Simulation summary

Within RPBE//r²SCAN+rVV10, the reaction Mg (adatom) + In (top layer) → Mg (top layer) + In (adatom) (incorporation of an adatom) on unpassivated clean InP(110) surface (1.47 nm² supercell) (remark: not checked against measurements) is found to have a ΔE of incorporation (negative = energetically favorable) of -0.69 eV. The reaction Bi (adatom) + As (top layer) → Bi (top layer) + As (adatom) (incorporation of an adatom) on clean InAs(110) (1.57 nm² cell) was studied in r²SCAN+rVV10 (remark: not checked against measurements), where its ΔE of incorporation (negative = energetically favorable) equals 0.51 eV. The reaction Zn (adatom) + In (top layer) → Zn (top layer) + In (adatom) (incorporation of an adatom) on unpassivated clean InAs(110) surface (1.57 nm² supercell) was studied in rev-vdW-DF2//r²SCAN+rVV10 (remark: not checked against measurements), where its ΔE of incorporation (negative = energetically favorable) equals -0.49 eV.